DFT results

trigonal Hf3S4Se2 (P3m1), neutral V_Se center (site 1 of 2), 36-atom cell | PBE+D3(BJ) | mean outward relaxation of the nearest neighbours around the defect: 0.054 Å | maximum host-atom displacement: 0.054 Å
NiAs-type CrSb, (10-10) surface, 7.0 Å film | PBE | magnetic moment: 1.51 μ_B/atom
orthorhombic CaMgSi (Pnma), (010) surface, 6.6 Å film | r2SCAN | EA: 3.54 eV
Cr2GaC MAX phase, (10-10) surface, 7.4 Å film | PBEsol | calculated E_gap: 0.00 eV [experiment: bulk Cr2GaC (Cr2AlC type, P63/mmc): band gap = 0 eV (a metal, no gap)]
tetragonal ZrO2, (100) surface, 3.6 Å film | MACE-MPA-0 (machine-learned potential) | surface formation energy: 0.82 J/m2 [experiment: ZrO2 (tetragonal, P42/nmc): mean surface energy = 0.9 J/m² (powder, nanostructure, surface enthalpy, nanocrystalline, area from XRD crystallite size, oxide melt solution calorimetry)]
orthorhombic Sc3In2N5 (Immm) | PBEsol (remark: doubtful) | electron band mass: 0.47 m_0
tetragonal YScIn2N4 (P4/mmm) | TPSS | DOS near E_F (about ±0.4 eV): 0.013 states/eV per atom
rhombohedral Ge7Si (R3m), Al_Si center, 1 in 4 | AM05 | calculated energy separation between the highest filled and lowest empty states: 0.000 eV